bilayer of GaSe-type Ga2SSe (Se-Ga-Ga-S from the bottom) on HfS2 in AbC AbbA stacking, stacking sequence read from the bottom up, capital letters denote anions, lattice-matched by strain by optB86b-vdW (remark: not checked against measurements) => vacuum-aligned VBM (upper-side vacuum) -6.245 eV, conduction band edge E_c relative to the vacuum level on the upper side -5.474 eV
bilayer GaSe-type In2SSe, AbbA BaaB stacking, top layer flipped relative to the bottom one so that Se faces Se, top layer Se-In-In-S from the bottom, sites labeled bottom to top, uppercase for anions and lowercase for cations by r2SCAN+rVV10 (remark: not checked against measurements) => VB maximum position w.r.t. the vacuum above the slab (at 0.19 of the Γ→K segment) -6.249 eV, projected weight of the highest-energy valence band state on layer 1 from the bottom 50 %, projected weight of the highest-energy valence band state on layer 2 from the bottom 50 %, conduction band minimum at Γ relative to the top vacuum level -4.590 eV, CBM weight on layer 1 from the bottom 50 %, CBM weight on layer 2 from the bottom 50 %
bilayer of BiTeBr (Te-Bi-Br from the bottom) in AbC AcB stacking, sites labeled bottom to top, uppercase for anions and lowercase for cations by HSE06 on r2SCAN+rVV10 geometries (remark: not checked against measurements) => VB maximum position w.r.t. the vacuum above the slab (at 0.24 of the Γ→K segment) -7.009 eV, projected weight of the highest-energy valence band state on layer 1 from the bottom 4 %, projected weight of the highest-energy valence band state on layer 2 from the bottom 96 %, conduction band minimum at Γ relative to the top vacuum level -5.564 eV, CBM weight on layer 1 from the bottom 94 %, CBM weight on layer 2 from the bottom 6 %
bilayer of BiTeCl (Te-Bi-Cl from the bottom) on BiTeCl (Cl-Bi-Te from the bottom) in AcB CbA stacking, sites labeled bottom to top, uppercase for anions and lowercase for cations by rev-vdW-DF2 (remark: not checked against measurements) => vacuum-aligned VBM (upper-side vacuum) -6.631 eV, conduction band edge E_c relative to the vacuum level on the upper side -5.282 eV
an NbOI2-type monolayer of ZrOF2, relaxed from a polar start by r2SCAN (remark: not checked against measurements; it has no polar well) => vacuum-aligned VBM (upper-side vacuum) -7.252 eV, conduction band edge E_c relative to the vacuum level on the upper side -3.236 eV
SnSSe (S-Sn-Se from the bottom) on SnS2 bilayer in AbC AbC stacking, stacking sequence read from the bottom up, capital letters denote anions, lattice-matched by strain by optB86b-vdW (remark: not checked against measurements) => vacuum-aligned VBM (upper-side vacuum) -5.994 eV, conduction band edge E_c relative to the vacuum level on the upper side -5.214 eV
monolayer NbOF2 (NbOI2 type), relaxed from a polar initial structure by r2SCAN (remark: not checked against measurements; another form is lower than the polar one) => vacuum-aligned VBM (upper-side vacuum) -6.313 eV, conduction band edge E_c relative to the vacuum level on the upper side -5.769 eV
parallel bilayer of ZnBr2 in the CdI2 structure on HfSe2, stacking AbC–BcA, stacking sequence read from the bottom up, capital letters denote anions, lattice-matched by strain by HSE06 on r2SCAN+rVV10 geometries (remark: not checked against measurements) => vacuum-aligned VBM at Γ (upper-side vacuum) -6.026 eV, projected weight of the highest-energy valence band state on layer 1 from the bottom 100 %, projected weight of the highest-energy valence band state on layer 2 from the bottom 0.00 %, conduction band minimum at M relative to the top vacuum level -4.783 eV, CBM weight on layer 1 from the bottom 100 %, CBM weight on layer 2 from the bottom 0.00 %
a bilayer of SnSSe (Se-Sn-S from the bottom) on HfSe2 in AbC AcB stacking, sites lettered from the bottom, anions in capitals, strained to a common lattice by LDA (remark: not checked against measurements) => vacuum-aligned VBM (upper-side vacuum) -5.847 eV, conduction band edge E_c relative to the vacuum level on the upper side -5.583 eV
parallel bilayer GaS with AbbA BccB stacking, ε_xx = ε_yy = +2%, atomic planes listed from the bottom, A/B/C for anions and a/b/c for cations by rev-vdW-DF2 (remark: not checked against measurements) => vacuum-aligned VBM (upper-side vacuum) -6.052 eV, conduction band edge E_c relative to the vacuum level on the upper side -4.463 eV
bilayer of H-MoSTe (S-Mo-Te from the bottom) on H-MoSTe (Te-Mo-S from the bottom) in AbA BaB stacking, sites labeled bottom to top, uppercase for anions and lowercase for cations by rev-vdW-DF2 (remark: not checked against measurements) => vacuum-aligned VBM (upper-side vacuum) -3.936 eV, conduction band edge E_c relative to the vacuum level on the upper side -3.604 eV
a bilayer of GaSe-type GaInS2 (S-In-Ga-S from the bottom) on SnS2 in AbC BaaB stacking, sites lettered from the bottom, anions in capitals, strained to a common lattice by HSE06 on r2SCAN+rVV10 geometries (remark: not checked against measurements) => VB maximum position w.r.t. the vacuum above the slab (at 0.28 of the Γ→K segment) -6.627 eV, projected weight of the highest-energy valence band state on layer 1 from the bottom 14 %, projected weight of the highest-energy valence band state on layer 2 from the bottom 86 %, conduction band minimum at M relative to the top vacuum level -4.579 eV, CBM weight on layer 1 from the bottom 98 %, CBM weight on layer 2 from the bottom 2 %
bilayer of HfSSe (S-Hf-Se from the bottom) in AbC BaC stacking, sites labeled bottom to top, uppercase for anions and lowercase for cations by r2SCAN+rVV10 (remark: not checked against measurements) => vacuum-aligned VBM at Γ (upper-side vacuum) -6.155 eV, projected weight of the highest-energy valence band state on layer 1 from the bottom 11 %, projected weight of the highest-energy valence band state on layer 2 from the bottom 89 %, conduction band minimum at M relative to the top vacuum level -5.098 eV, CBM weight on layer 1 from the bottom 100 %, CBM weight on layer 2 from the bottom 0.00 %
bilayer of ZrSSe (S-Zr-Se from the bottom) on SnSe2 in AbC AcB stacking, stacking sequence read from the bottom up, capital letters denote anions, lattice-matched by strain by optB86b-vdW (remark: not checked against measurements) => vacuum-aligned VBM (upper-side vacuum) -6.028 eV, conduction band edge E_c relative to the vacuum level on the upper side -5.441 eV
bilayer of GaSe-type Ga2SeTe (Se-Ga-Ga-Te from the bottom) in AbbA BccB stacking, sites labeled bottom to top, uppercase for anions and lowercase for cations by LDA (remark: not checked against measurements) => vacuum-aligned VBM (upper-side vacuum) -4.992 eV, conduction band edge E_c relative to the vacuum level on the upper side -4.043 eV
bilayer of GaSe-type In2SeTe (Se-In-In-Te from the bottom) in AbbA BccB stacking, sites labeled bottom to top, uppercase for anions and lowercase for cations by HSE06 on r2SCAN+rVV10 geometries (remark: not checked against measurements) => VB maximum position w.r.t. the vacuum above the slab (at 0.15 of the Γ→K segment) -5.544 eV, projected weight of the highest-energy valence band state on layer 1 from the bottom 60 %, projected weight of the highest-energy valence band state on layer 2 from the bottom 40 %, conduction band minimum at Γ relative to the top vacuum level -4.025 eV, CBM weight on layer 1 from the bottom 34 %, CBM weight on layer 2 from the bottom 66 %
parallel bilayer of H-WTe2 on SnS2 in AbC BcB stacking, stacking sequence read from the bottom up, capital letters denote anions, lattice-matched by strain by optB86b-vdW (remark: not checked against measurements; rough, as the gap is nearly or fully closed) => vacuum-aligned VBM (upper-side vacuum) -4.942 eV, conduction band edge E_c relative to the vacuum level on the upper side -4.929 eV
bilayer of H-WSTe (S-W-Te from the bottom) on H-WSTe (Te-W-S from the bottom) in AbA BcB stacking, sites labeled bottom to top, uppercase for anions and lowercase for cations by optB86b-vdW (remark: not checked against measurements) => vacuum-aligned VBM (upper-side vacuum) -3.810 eV, conduction band edge E_c relative to the vacuum level on the upper side -3.346 eV
monolayer of Al2SeTe2 adopting the α-In2Se3 structure, layer sequence Te–Al–Se–Al–Te from top to bottom, initialized polar with the tetrahedrally coordinated metal underneath the octahedrally coordinated one, then relaxed by LDA (remark: not checked against measurements) => vacuum-aligned VBM (upper-side vacuum) -5.725 eV, conduction band edge E_c relative to the vacuum level on the upper side -4.746 eV
6-layer WSe2 in AbA BcB CaC BcB CaC BcB stacking, sites labeled bottom to top, uppercase for anions and lowercase for cations by optB86b-vdW (remark: not checked against measurements) => vacuum-aligned VBM (upper-side vacuum) -5.015 eV, conduction band edge E_c relative to the vacuum level on the upper side -3.954 eV
a parallel bilayer of CdI2 in AbC AbC stacking, sites lettered from the bottom, anions in capitals by r2SCAN+rVV10 (remark: not checked against measurements) => E_VBM − E_vac(top) at 0.18 of the way from Γ to M -6.589 eV, projected weight of the highest-energy valence band state on layer 1 from the bottom 50 %, projected weight of the highest-energy valence band state on layer 2 from the bottom 50 %, conduction band minimum at M relative to the top vacuum level -3.788 eV, CBM weight on layer 1 from the bottom 50 %, CBM weight on layer 2 from the bottom 50 %
bilayer of H-MoSeTe (Se-Mo-Te from the bottom) on H-MoSeTe (Te-Mo-Se from the bottom) in AbA BaB stacking, sites labeled bottom to top, uppercase for anions and lowercase for cations by rev-vdW-DF2 with spin-orbit coupling (remark: not checked against measurements) => vacuum-aligned VBM at Γ (upper-side vacuum) -4.405 eV, projected weight of the highest-energy valence band state on layer 1 from the bottom 50 %, projected weight of the highest-energy valence band state on layer 2 from the bottom 50 %, conduction-band minimum (CBM) located 0.55 of the way from Γ to K, measured from the upper-surface vacuum level -3.745 eV, CBM weight on layer 1 from the bottom 50 %, CBM weight on layer 2 from the bottom 50 %
a bilayer of MoSiGeN4 (N-Ge-N-Mo-N-Si-N from the bottom) on MoSi2N4 in AbBcBbA BcCaCcB stacking, sites lettered from the bottom, anions in capitals, strained to a common lattice by optB86b-vdW (remark: not checked against measurements) => vacuum-aligned VBM (upper-side vacuum) -4.757 eV, conduction band edge E_c relative to the vacuum level on the upper side -3.899 eV
monolayer HfOF2 (NbOI2 type), relaxed from a polar initial structure by HSE06 on r2SCAN+rVV10 geometries (remark: not checked against measurements; it has no polar well; another form is lower than the polar one) => vacuum-aligned VBM at Γ (upper-side vacuum) -7.803 eV, conduction band minimum at Γ relative to the top vacuum level -2.529 eV